Calculated properties

formula  symmetry  system  functional  remark  result
monoclinic ZrO2  P2_1/c  Pt_Zr defect, charge -3, spin 1/2, about C1 symmetry, nucleus: O with 4 Zr at 2.10 to 2.30 Å, 4.63 Å from the atom with the most spin  PBEsol on HSE06 geometries  this charge is never the stable one  a_iso(¹⁷O) -5.06 MHz; A_dip(¹⁷O) (A∥ = A_iso + 2A_dip) -1.52 MHz; CQ(¹⁷O) -0.72 MHz; Voronoi atomic spin population ρ 0.012 electrons
cubic Y2O3  -  (Ca_Y + F_O) complex, charge -1, spin 1/2, on the Y site with 6 O at a mean 2.28 Å, about C1 symmetry, nucleus: O with 4 Y at 2.21 to 2.30 Å, 4.55 Å from the atom with the most spin  DD-PBE0 on HSE06 geometries  -  a_iso(¹⁷O) -16.2 MHz; A_dip(¹⁷O) (A∥ = A_iso + 2A_dip) -3.61 MHz; Voronoi atomic spin population ρ 0.068 electrons
ordered Hf0.5Zr0.5O2  Pc  (Ga_Hf + H_i) complex, polar orthorhombic phase, Hf and Zr in alternate (001) planes, charge -1, spin 1/2, about C1 symmetry, nucleus: O with 1 H at 1.02 Å, 2 Zr at 2.17 to 2.29 Å and 1 Hf at 2.19 Å, 2.91 Å from the atom with the most spin  DD-PBE0 on HSE06 geometries  this charge is never the stable one  a_iso(¹⁷O) -74.1 MHz; A_dip(¹⁷O) (A∥ = A_iso + 2A_dip) -14.0 MHz; CQ(¹⁷O) -5.18 MHz; Voronoi atomic spin population ρ 0.087 electrons
beta-Ga2O3  C2/m  Be on Ga's site next to Ge on Ga's site, charge +1, spin 1/2, on the Ga site with 4 O at a mean 1.84 Å and the Ga site with 4 O at a mean 1.84 Å, about C1 symmetry, nucleus: O with 1 Be at 1.60 Å and 2 Ga at 1.84 to 1.95 Å, 2.65 Å from the atom with the most spin  DFT-HSE06  -  a_iso(¹⁷O) -4.48 MHz; A_dip(¹⁷O) (A∥ = A_iso + 2A_dip) -5.37 MHz; CQ(¹⁷O) 5.62 MHz; η 0.37; Voronoi atomic spin population ρ 0.029 electrons; s contribution to the site's PAW-sphere spin magnetisation 0.001 electrons
bixbyite In2O3  Ia-3  (Ge_In + Zn_In) complex, charge +1, spin 1/2, on the In site with 6 O at a mean 2.18 Å and the In site with 6 O at a mean 2.19 Å, about C1 symmetry, nucleus: O with 1 Zn at 2.19 Å and 3 In at 2.26 to 2.43 Å, with the most spin  DFT-HSE06  a lower, rearranged state exists  a_iso(¹⁷O) -48.4 MHz; A_dip(¹⁷O) (A∥ = A_iso + 2A_dip) -102 MHz; CQ(¹⁷O) -12.1 MHz; η 0.09; Voronoi atomic spin population ρ 0.672 electrons; s contribution to the site's PAW-sphere spin magnetisation 0.011 electrons
hexagonal La2O3  P-3m1  Ti on La's site, charge +2, spin 1/2, about Cs symmetry, nucleus: O with 1 Ti at 1.83 Å and 3 La at 2.57 to 2.79 Å, 2.97 Å from the atom with the most spin, mean of 2 alike  PBEsol on HSE06 geometries  -  a_iso(¹⁷O) -3.15 MHz; A_dip(¹⁷O) (A∥ = A_iso + 2A_dip) -6.77 MHz; CQ(¹⁷O) -1.20 MHz; Voronoi atomic spin population ρ 0.043 electrons
monoclinic HfO2  P2_1/c  (C_O + Si_Hf) complex, charge -1, spin 1/2, on the O site with 4 Hf at a mean 2.20 Å, about C1 symmetry, nucleus: O with 1 Si at 1.66 Å and 2 Hf at 2.06 to 2.14 Å, 2.74 Å from the atom with the most spin  r2SCAN on HSE06 geometries  this charge is never the stable one; in a test radical the isotropic part was over 25% off the all-electron value  a_iso(¹⁷O) -6.82 MHz; A_dip(¹⁷O) (A∥ = A_iso + 2A_dip) -2.50 MHz
sapphire (Al2O3)  -  (N_O + Si_Al) complex, charge +1, spin 1/2, about C1 symmetry, nucleus: O with 1 Si at 1.77 Å and 3 Al at 1.91 to 2.09 Å, 2.7 Å from the atom with the most spin  PBEsol on HSE06 geometries  -  a_iso(¹⁷O) -2.26 MHz; A_dip(¹⁷O) (A∥ = A_iso + 2A_dip) -3.51 MHz; CQ(¹⁷O) -3.64 MHz; Voronoi atomic spin population ρ 0.019 electrons
tetragonal SrTiO3  I4/mcm  Al on Ti's site next to interstitial H, charge +1, spin 1/2, about C1 symmetry, nucleus: O with 1 Al at 1.89 Å, 1 Ti at 2.17 Å and 2 Sr at 2.67 to 2.81 Å, with the most spin  DD-PBE0 on HSE06 geometries  some of the distortion may be the host's own  a_iso(¹⁷O) -39.7 MHz; A_dip(¹⁷O) (A∥ = A_iso + 2A_dip) -77.4 MHz; CQ(¹⁷O) -8.54 MHz; Voronoi atomic spin population ρ 0.496 electrons
zircon-type HfSiO4  -  (Si_Hf + H_i) complex, charge +2, spin 1/2, about C1 symmetry, nucleus: O with 1 Si at 1.67 Å and 1 Hf at 2.15 Å, with the most spin  r2SCAN on HSE06 geometries  in a test radical the isotropic part was over 25% off the all-electron value  a_iso(¹⁷O) -81.0 MHz; A_dip(¹⁷O) (A∥ = A_iso + 2A_dip) -99.9 MHz
alpha-quartz SiO2  P3_221  (Al_Si + Na_i) complex, charge +1, spin 1/2, about C1 symmetry, nucleus: O with 1 Si at 1.61 Å and 1 Al at 1.72 Å, 2.52 Å from the atom with the most spin  DFT-HSE06  HSE06, which gave the structure, may spread the hole too far  a_iso(¹⁷O) -20.6 MHz; A_dip(¹⁷O) (A∥ = A_iso + 2A_dip) -43.0 MHz; CQ(¹⁷O) 4.89 MHz; η 0.39; Voronoi atomic spin population ρ 0.258 electrons; s contribution to the site's PAW-sphere spin magnetisation 0.005 electrons
wurtzite ZnO  P6_3mc  Ru_Zn defect, charge 0, spin 2, about Cs symmetry, nucleus: O with 3 Zn at 1.95 to 1.98 Å and 1 Ru at 2.08 Å, 2.08 Å from the atom with the most spin, mean of 2 alike  PBEsol on HSE06 geometries  -  a_iso(¹⁷O) -9.78 MHz; A_dip(¹⁷O) (A∥ = A_iso + 2A_dip) -1.24 MHz; CQ(¹⁷O) 0.50 MHz; Voronoi atomic spin population ρ 0.210 electrons
rutile GeO2  P4_2/mnm  Mo_Ge defect, charge +1, spin 1/2, about D2h symmetry, nucleus: O with 3 Ge at 1.87 to 1.91 Å, 4.42 Å from the atom with the most spin, mean of 8 alike  DD-PBE0 on HSE06 geometries  -  a_iso(¹⁷O) -0.81 MHz; A_dip(¹⁷O) (A∥ = A_iso + 2A_dip) -0.38 MHz; CQ(¹⁷O) 8.01 MHz; Voronoi atomic spin population ρ 0.001 electrons
rutile TiO2  -  Mo_Ti defect, charge -1, spin 3/2, about D2h symmetry, nucleus: O with 2 Ti at 1.91 Å and 1 Mo at 2.05 Å, 2.05 Å from the atom with the most spin, mean of 2 alike  DFT-HSE06  -  a_iso(¹⁷O) 4.13 MHz; A_dip(¹⁷O) (A∥ = A_iso + 2A_dip) -0.72 MHz; CQ(¹⁷O) -1.60 MHz; η 0.83; Voronoi atomic spin population ρ 0.050 electrons; s contribution to the site's PAW-sphere spin magnetisation -0.002 electrons
sinoite (Si2N2O)  -  (Al_Si + B_Si) complex, charge 0, spin 1, about C1 symmetry, nucleus: O with 1 B at 1.44 Å and 1 Si at 1.63 Å, 2.42 Å from the atom with the most spin  PBEsol on HSE06 geometries  -  a_iso(¹⁷O) -10.7 MHz; A_dip(¹⁷O) (A∥ = A_iso + 2A_dip) 3.98 MHz; CQ(¹⁷O) -5.90 MHz; Voronoi atomic spin population ρ 0.097 electrons
MgO  Fm-3m  B on Mg's site next to Na on Mg's site, charge -1, spin 1/2, about Cs symmetry, nucleus: O with 1 B at 1.57 Å and 5 Mg at 2.08 to 2.32 Å, 1.57 Å from the atom with the most spin  DD-PBE0 on HSE06 geometries  -  a_iso(¹⁷O) -64.6 MHz; A_dip(¹⁷O) (A∥ = A_iso + 2A_dip) -5.87 MHz; CQ(¹⁷O) -4.21 MHz; Voronoi atomic spin population ρ 0.043 electrons